- dangling orbital on arsenic back-bonded to two Ga atoms close to where Al₂O₃ meets the As-terminated (001) face of GaAs, 0.7 Å into the GaAs from interface 1, the upper As-terminated (001) face of GaAs against Al2O3, total charge +1, reaction: As-H + H in a bond of the channel → bare As + H2: r²SCAN (remark: one path at one site in one model; the bonds that change differ from those named; an end point may not be fully relaxed; not checked against measurements) final-state energy E_FS measured from the separated neutral dangling bond, gas-phase H₂ and hole at the top of the GaAs valence band -0.65 eV
- As dangling bond (backed by three Ga) near the interface of HfO₂ on GaAs(110), 1.2 Å into the GaAs from interface 2, the lower (110) face of GaAs against HfO2, total charge +1, reaction: As-H + H in a bond of the channel → bare As + H2: HISS (remark: one path at one site in one model; the bonds that change differ from those named; the end was held apart, and is no minimum; the H2 is bound to the site; the products have a lower arrangement; a lower spin state wasn't relaxed; not checked against measurements) final-state energy E_FS measured from the separated neutral dangling bond, gas-phase H₂ and hole at the top of the GaAs valence band 0.70 eV